Simulation summary

Formula & Space group & System & Functional & Result \\
\hline
Ga$_{2}$STe & R3m & -2% uniaxial strain along [1-100] & HSE06+D3 & calculated band gap 1.3 eV \\
Ag$_{2}$CaCl$_{4}$ & C2/m & on the lattice of Ag2CaBr4 & MGGAC & calculated band gap 3.2 eV \\
Cl$_{2}$Cr$_{2}$OTe & Pmmn & at 1 GPa & HSE06 & calculated band gap 0.0 eV \\
CaCoNiSi2 & Imma & - & PBEsol & density of states within about 0.4 eV of the Fermi level 0.606 states/eV per atom; energy relative to the I-4m2 order -9.952 meV/atom \\
CoNiSi$_{2}$Ti$_{2}$ & R3m & - & LDA & calculated band gap 0.0 eV \\
CuMg$_{4}$Pd$_{3}$ & R-3m & - & optPBE-vdW & volume 16 Å³ per atom \\
Ge$_{2}$Ir$_{3}$SiTi$_{3}$ & P-62m & - & PBEsol+DMFT & calculated band gap 0.0 eV \\
Cs4K2SbP & P-6m2 & -1% uniaxial strain along [0001] & PET-OMAD-S+D3(BJ) (machine-learned potential) & volume 40 Å³ per atom \\
Pd$_{2}$Sc$_{3}$Sn$_{4}$ & P-6 & - & PBEsol & lowest optical phonon at the zone centre (negative if imaginary) 42.79 cm⁻¹ \\
Cu4AgAl5 & P4/mmm & +2.4% uniaxial strain along [110] & HSEsol & density of states within about 0.2 eV of the Fermi level 0.258 states/eV per atom; uniaxial stress, positive in tension 3.585 GPa \\
Cd$_{6}$S$_{2}$SeTe$_{3}$ & Cm & +2% biaxial strain in the (001) plane & PBEsol & volume 30 Å³ per atom \\
RbZn2Cl5 & C2 & - & SOGGA & calculated band gap 4.2 eV \\